Computed values

| formula | space group | functional | electric field gradient (EFG) V$_{zz}$ at strontium nuclei [×10²¹ V/m²] | Sr-site field-gradient asymmetry parameter | abs(C$_Q$) for Sr [MHz] | highest ν$_{NQR}$(Sr) [MHz] | electric field gradient (EFG) V$_{zz}$ at bismuth nuclei [×10²¹ V/m²] | Bi-site field-gradient asymmetry parameter |
|---|---|---|---|---|---|---|---|---|
| Sr$_2$Bi$_2$Ti$_2$OF$_2$ | I4/mmm | DFT (r2SCAN) | 1.12 | 0.07 | 8.29 | 1.38 | -15.6 | 0.59 |